Within PBE+D3(BJ), ordered Mg0.25Cd0.5Zn0.25Te (space group Cm) is found to have an electron band mass of 0.10 m0. Within LDA, Mo4SSe5Te2 (space group Pm) (-0.75% uniaxial strain along [010]) (remark: doubtful) is found to have an electron band mass of 0.54 m0. Within AM05, CsCu2Br3 (space group Cmcm) is found to have an electron band mass of 0.34 m0. Within PBE+D3(BJ), Li3PS4 (lithium thiophosphate) (space group I-42m) (under biaxial strain of -0.75% in the (110) plane) (remark: doubtful) is found to have an electron band mass of 1.14 m0. A sheet of Bi2Te3 was studied in r²SCAN, where its electron band mass equals 0.12 m0. Within PBE+D3(BJ), BiSbSe2Br2 (space group P21/m) is found to have an electron band mass of 0.30 m0. 1T-hafnium disulfide was studied in PBE+D3(BJ), where its electron band mass equals 0.56 m0. Within MS2, CoAlO3 (space group R-3) is found to have an electron band mass of 1.88 m0. Al6N5P (space group P-6m2) was studied in PBE+D3(BJ), where its electron band mass equals 0.23 m0. Within GGA-PBE, LuScTa2Se8 (space group Cm) (under biaxial strain of +3% in the (010) plane) is found to have an electron band mass of 0.65 m0. Within PBE+D3(BJ), ordered MoS0.75SeTe0.25 (space group Cm) (remark: doubtful) is found to have an electron band mass of 0.58 m0. A sheet of MgBr2 (magnesium bromide) was studied in PBE+D3(BJ), where its electron band mass equals 0.52 m0.